DFT (PBEsol) gives InSn in P4/mmm (at 4 GPa) a volumetric change of -6.528 %.
r2SCAN meta-GGA predicts that gallium(III) oxide (Ga2O3) in R-3, rhombohedral (at a pressure of 3 GPa) has a volumetric change of -1.554 %.
r2SCAN meta-GGA predicts that MgHgTe2 in P3m1 (at 3 GPa) has a volumetric change of -6.451 %.
r2SCAN meta-GGA gives ordered Hf0.5Zr0.5O2 in I-4m2, tetragonal (at a pressure of 5 GPa) a volumetric change of -2.465 %.
r2SCAN meta-GGA predicts that BaSe3 in P-421m (at 1.5 GPa) has a volumetric change of -4.043 %.
r2SCAN+rVV10 predicts that rhenium nitride tetrachloride (ReNCl4) in I4, tetragonal (at a pressure of 6 GPa) has a volumetric change of -16.60 %.
r2SCAN meta-GGA predicts that Pt5W in P-62m, hexagonal (at a pressure of 1.5 GPa) has a volumetric change of -0.507 %.
r2SCAN meta-GGA predicts that ordered Cs0.5Rb0.5BrF in I4mm, tetragonal (at a pressure of 3 GPa) has a volumetric change of -10.46 %.
r2SCAN+D3(BJ) predicts that Sn3NbS8 in P-3m1, trigonal (at a pressure of 2 GPa) has a volumetric change of -5.408 %.
r2SCAN meta-GGA predicts that Sc2PBi in P63/mmc, hexagonal (at a pressure of 2 GPa) has a volumetric change of -2.395 %.
r2SCAN meta-GGA predicts that CuIrBa2 in R3m, rhombohedral (at a pressure of 0.5 GPa) has a volumetric change of -2.404 %.
r2SCAN meta-GGA predicts that ordered Ga0.5Al0.5BN2 in R3m, rhombohedral (at a pressure of 5 GPa) has a volumetric change of -1.869 %.
r2SCAN meta-GGA predicts that lanthanum oxyselenide (La2O2Se) in P-3m1, trigonal (at a pressure of 0.5 GPa) has a volumetric change of -0.499 %.
r2SCAN meta-GGA gives Ga7Sb5As2 in R3m (at 1 GPa) a volumetric change of -1.675 %.
r2SCAN meta-GGA predicts that Ga3PSb2 in I-4m2, tetragonal (at a pressure of 0.5 GPa) has a volumetric change of -0.797 %.
r2SCAN meta-GGA predicts that Mg3Cu3S4Te2 in P3m1 (at 1 GPa) has a volumetric change of -1.708 %.
r2SCAN meta-GGA predicts that ordered W0.5Mo0.5Si1.75Ge0.25 in I4mm, tetragonal (at a pressure of 1.5 GPa) has a volumetric change of -0.668 %.
DFT (PBEsol) gives NiCN2 in P-6m2 (at 8 GPa) a volumetric change of -7.670 %.
r2SCAN meta-GGA predicts that Hg3Cd4S6Se in R3m, rhombohedral (at a pressure of 2 GPa) has a volumetric change of -3.128 %.
DFT (PBEsol) gives Zn2SrP2 in P-3m1, trigonal (at a pressure of 12 GPa) a volumetric change of -12.03 %.
HSE06+D3 gives Xe in P63/mmc (at 3 GPa) a volumetric change of -37.13 %.
r2SCAN+D3(BJ) gives Ti3Sn2S5Se5 in P3m1 (at 6 GPa) a volumetric change of -11.36 %.
r2SCAN meta-GGA gives ordered AlP0.4As0.4Sb0.2 in R3m, rhombohedral (at a pressure of 1.5 GPa) a volumetric change of -1.902 %.
HSE06 hybrid DFT predicts that Al7As5Sb2 in R3m, rhombohedral (at a pressure of 1.5 GPa) has a volumetric change of -2.077 %.
r2SCAN meta-GGA gives AuMnSc2C in P4/mmm, tetragonal (at a pressure of 2 GPa) (remark: not the ground state) a volumetric change of -1.575 %.
r2SCAN meta-GGA gives AlSiCN in P3m1, trigonal (at a pressure of 8 GPa) a volumetric change of -3.385 %.
r2SCAN meta-GGA predicts that ordered Ga0.4Al0.6N in I4/mmm, tetragonal (at a pressure of 4 GPa) has a volumetric change of -1.455 %.
r2SCAN meta-GGA gives In7PAs6 in R3m, rhombohedral (at a pressure of 6 GPa) a volumetric change of -8.033 %.
r2SCAN meta-GGA gives Ga2Zn2Y in I4/mmm, tetragonal (at a pressure of 1.5 GPa) a volumetric change of -1.671 %.
HSE06 hybrid DFT gives strontium zinc oxide (SrZnO2) in R-3m, rhombohedral (at a pressure of 6 GPa) a volumetric change of -8.385 %.
HSE06 hybrid DFT predicts that Pb3S2Se in I4/mmm (at 1 GPa) has a volumetric change of -1.756 %.
r2SCAN meta-GGA gives SnScTe in P4/nmm, tetragonal (at a pressure of 4 GPa) a volumetric change of -5.484 %.